ZrO2 on Al2O3 (both amorphous), Zr atom (bonded to 6 O at 2.00 to 2.40 Å and 1 Al at 3.20 Å; 2.0 Å from the defect's centre; 0.4 Å into the amorphous ZrO2 from the interface) at an O vacancy (charge +1; spin moment 1 μB; 0.5 Å into the amorphous Al2O3 from the interface) in a stack
functional: HSE06
remark: one small model of the interface
zirconium partial atomic charge (IAO scheme, ground state): 1.52 e